Computed values

Formula & Case & Method & Remark & Result \\
\hline
surface reaction CH₃C(C)CHCCH₂_ads → CH₃C(C)CH_ads + CH₂C_ads over Ru(0001) & - & harmonic transition-state theory on optB88-vdW//rev-vdW-DF2 & the same calculation in rev-vdW-DF2 missed its lab check on barriers & log10 of the forward rate constant in s⁻¹ at 200 °C 5.8; log10 of the forward rate constant in s⁻¹ at 300 °C 7.1; log10 of the forward rate constant in s⁻¹ at 400 °C 8.1; log10 k_b (s⁻¹ per site, unit coverages) at 300 °C 5.1 \\
surface reaction Mo(PF₂)(PF₃)₃_ads → Mo(PF₃)₃_ads + PF₂_ads over Mo(110) & - & harmonic transition-state theory on optB88-vdW//rev-vdW-DF2 & the same calculation in rev-vdW-DF2 missed its lab check on barriers & log10 of the forward rate constant in s⁻¹ at 200 °C 6.1; log10 of the forward rate constant in s⁻¹ at 300 °C 7.3; log10 of the forward rate constant in s⁻¹ at 400 °C 8.1; log10 k_b (s⁻¹ per site, unit coverages) at 300 °C 3.5 \\
reaction Ir(acac)* + O* → Ir* + CH3C(O)2CHC(CH3)O* on Ir(111) & acac: acetylacetonate & harmonic transition-state theory on r2SCAN+rVV10//rev-vdW-DF2 & the same calculation in rev-vdW-DF2 missed its lab check on barriers; the saddle is only one stage's, and another may be higher; DFT didn't follow the whole path & common logarithm of the rate constant of the forward reaction in s⁻¹ per site, at 200 °C and unit coverages -6.3; common logarithm of the rate constant of the forward reaction in s⁻¹ per site, at 300 °C and unit coverages -2.8; common logarithm of the rate constant of the forward reaction in s⁻¹ per site, at 400 °C and unit coverages -0.3; log10 k_b (s⁻¹ per site, unit coverages) at 300 °C 4.4 \\
*Al(CH₃)Cl₂ → *Al(CH₃)Cl + *Cl over Rh(211) & - & harmonic transition-state theory on RPBE//rev-vdW-DF2 & - & log10 of the forward rate constant in s⁻¹ at 200 °C 11.8; log10 of the forward rate constant in s⁻¹ at 300 °C 11.8; log10 of the forward rate constant in s⁻¹ at 400 °C 11.9; log10 k_b (s⁻¹ per site, unit coverages) at 300 °C 8.0; log₁₀ of the surface reaction probability per collision from the gas phase at 300 °C 0.0 \\